Calculated properties

| compound | symmetry | system | method | remark | result |
|---|---|---|---|---|---|
| wurtzite AlN | P63mc | Ir on Al's site, charge -2, spin 1, about C3v symmetry, nucleus: Al with 4 N at 1.82 to 1.91 Å, 3.48 Å from the atom with the most spin, mean of 3 alike | hybrid DFT (HSE06) | - | quadrupole coupling constant CQ(²⁷Al) -5.67 MHz; quadrupole asymmetry parameter 0.14; local spin population from Voronoi analysis 0.004 electrons; local s-channel spin population (PAW-sphere projection) -0.001 electrons; d-orbital spin population in the atom's PAW sphere 0.001 electrons |
| sapphire (alumina) | - | La-F pair (LaAl–FO), charge 0, spin 1/2, about C1 symmetry, nucleus: Al with 5 O at 1.78 to 2.07 Å, 2.79 Å from the atom with the most spin | DD-PBE0 on HSE06 geometries | this charge is never the stable one; the sign means little, as η is near 1 | quadrupole coupling constant CQ(²⁷Al) -4.79 MHz |